Computed values

Within PBE0-D3(BJ)/SMD//B3LYP-D4, SiO2 etching by aqueous OH⁻ plus N(CH3)4⁺ (cluster Si(OSiH3)3-OSiH3, Si-O bond broken) (reactants plus 3 explicit H2O, preformed etchant complex conc. 1 M, associative mechanism) (remark: this method missed its lab check; the change with temperature is unreliable) is found to have a log10 of the reaction rate per bond in 1/s from the Eyring equation at 80 °C with the preassociated etchant complex at 1 M of 2.6.